OFR2 run on AlCrIn2O6 (No. 146) finished: E_f = -2.1 eV/atom
HSEsol run on ZnPdLi2O4 (No. 10) (remark: doubtful) finished: effective mass of electrons = 1.21 mₑ
HSE06 run on LaPdGaAl2 (Imm2), (100) surface, 8.6 Å film finished: mean density of states in a window of roughly ±0.2 eV centred on E_F = 0.545 states/eV per atom
LDA run on Al2Mo3C (No. 213), In-on-Al substitution, site fraction 1/8 finished: mean density of states in a window of roughly ±0.4 eV centred on E_F = 0.662 states/eV per atom
r2SCAN run on Ba2TmCu3O6 (P4/mmm) finished: mean density of states in a window of roughly ±0.4 eV centred on E_F = 0.590 states/eV per atom, electron spin polarization in an energy window around E_F = -39.32 %, max. atomic spin moment m_s = 1.811 μB
r2SCAN run on V2ZrB2 (No. 139), (100) slab, 10.2-Å-thick slab (remark: doubtful: it includes the strain energy of another functional's geometry) finished: surface formation energy = 3.2 J/m2
OFR2 run on In3Ir5 (No. 65), Zn-on-In substitution (next to 2 In and 10 Ir), doped with 8.33% zinc finished: mean density of states in a window of roughly ±0.4 eV centred on E_F = 0.913 states/eV per atom
r2SCAN run on TaPtNiCu (I-4m2) finished: lattice parameter along the a axis = 3.799 Å, unit cell dimension c = 7.573 Å, density ρ = 15.14 g/cm^3, mean nearest-neighbour distance = 2.682 Å, separation of the closest pair of atoms = 2.682 Å
HSE06 run on Zn6S3Se2Te (P3m1), neutral Se vacancy (site 2 of 2), 36-atom cell, from the pure elements finished: ΔE_f = 3.9 eV
PBEsol run on Ni3Ge2 (No. 13), Ga-on-Ge substitution (6-fold site), site fraction 1/12 finished: mean density of states in a window of roughly ±0.4 eV centred on E_F = 0.496 states/eV per atom
HSEsol run on CuYMg (No. 189) finished: calculated band gap = 0.0 eV
rMS-RPBEl run on PdF2 (No. 205) finished: mean density of states in a window of roughly ±0.4 eV centred on E_F = 0.720 states/eV per atom
PBEsol run on ZrNbCGe (P-3m1), neutral Ge-on-Nb antisite, 32-atom cell, from the pure elements finished: ΔE_f = 4.3 eV
SOGGA run on Ga6P2As3Sb (No. 6), Pb-on-Ga substitution (next to 1 As and 3 P), site fraction 1/12 (remark: doubtful: it includes the strain energy of another functional's geometry) finished: energy of substitution = 1.7 eV
HSE06 run on NiRhYB2C (No. 119), (100) slab, 5.4-Å-thick slab finished: work function Φ = 4.0 eV
PET-OMat-S (machine-learned potential) run on Pt3NiCo2Cr2 (No. 69) finished: cell volume per atom = 13 A^3/atom
PBEsol run on Ga2MnSbO8 (No. 65), neutral O vacancy (next to 1 Ga, 1 Mn and 1 Sb), 24-atom host supercell, chemical potentials taken from the elemental phases finished: ΔE_f = 1.6 eV
BEEF-vdW run on NiHfGe (No. 186), (10-10) slab, 7.0-Å-thick slab finished: work function Φ = 5.0 eV
optB86b-vdW run on RuMgO4 (No. 13), (001) slab, 10.1-Å-thick slab finished: mean density of states in a window of roughly ±0.2 eV centred on E_F = 0.709 states/eV per atom
r²SCAN+SOC run on TiTa4C5 (No. 166), vanadium-on-Ta substitution (site 2 of 2), site fraction 1/16 finished: mean density of states in a window of roughly ±0.4 eV centred on E_F = 0.313 states/eV per atom
r²SCAN+rVV10 run on CrCuBaTe3 (No. 11) finished: max. atomic spin moment m_s = 3.347 μB
LDA+U run on V2Te9 (C2/c), neutral F interstitial, 44-atom cell (remark: doubtful: the moment doesn't fit the electron count, so bands are partly filled on this k-mesh) finished: calculated energy separation between the highest filled and lowest empty states = 0.000 eV
r2SCAN run on Al2ZnCu4Sc (No. 123), neutral Cu vacancy, simulation box of 32 atoms finished: mean density of states in a window of roughly ±0.4 eV centred on E_F = 0.348 states/eV per atom
PBEsol run on ordered MgTa2Se1.5S2.5 (No. 6) finished: E_f = -1.1 eV/atom
MS-PBEl run on HfY2N3 (No. 139), neutral Hf vacancy, simulation box of 30 atoms finished: mean density of states in a window of roughly ±0.4 eV centred on E_F = 0.104 states/eV per atom
HSE06 run on CrV4 (No. 166) finished: mean density of states in a window of roughly ±0.4 eV centred on E_F = 0.989 states/eV per atom
BLYP run on Au2Mg2Ba (No. 139), Ag-on-Au substitution, site fraction 1/10 finished: mean density of states in a window of roughly ±0.4 eV centred on E_F = 0.503 states/eV per atom
HSE06 run on ordered Cs0.25Rb0.75BrF (No. 38) finished: density ρ = 3.774 g/cm^3, mean nearest-neighbour distance = 2.559 Å, lattice parameter along the a axis = 5.886 Å, b = 5.886 Å, unit cell dimension c = 19.94 Å, average distance between Rb and its 5 nearest neighbours = 2.912 Å
mBEEF run on AgAu3 (No. 139), (100) slab, 4.1-Å-thick slab (remark: doubtful) finished: work function Φ = 5.1 eV
PBEsol run on ordered Hf0.5Zr0.5N (No. 187) finished: incompressibility = 271 GPa
HSE06 run on Ni4Y2GeSb3 (No. 21) finished: mean density of states in a window of roughly ±0.4 eV centred on E_F = 0.347 states/eV per atom
PBEsol run on HfMn4As2 (P42/mnm), (100) surface, 3.5 Å film (remark: doubtful) finished: mean nearest-neighbour distance = 2.454 Å, film thickness (nucleus to nucleus) = 2.970 Å, separation of the closest pair of atoms = 2.319 Å